Calculated properties

We ran HSE06+D3 on ZrPtS4 [P-1] and found that its volume is 21.5 Å³/atom. We ran PET-OMat-S (machine-learned potential) on Pt2NiCo3 [C2/m] (remark: without LO-TO splitting) and found that its top optical phonon is 262 cm-1. When ordered TaGa0.75Al0.25 [Pmm2] ([001] axis strained uniaxially by +1.5%) is calculated with r²SCAN, the density of states within about 0.2 eV of the Fermi level is 0.226 states/eV per atom, the energy relative to the unstrained cell is 2.616 meV/atom and the uniaxial stress, positive in tension is 3.314 GPa. We ran GGA-PBEsol on PtPdZnGa [P4mm] and found that its volume is 14.1 Å³/atom.